Simulation summary

formula; space group; system; theory; result
Ge2Te3; P-3; -; r2SCANh; V/N 40.4 Å³ per atom
(001) tetragonal HfGeSe surface; No. 129; slab: large; DFT-r2SCAN; r²SCAN adsorption energy of CO -0.528 eV
Pb2Bi2Te5; P-3m1; (0001) surface; r2SCAN+rVV10; surface formation energy 0.15 J/m²
Cd5OS4; I-4m2; -; HSE06+D3; computed band gap 1.82 eV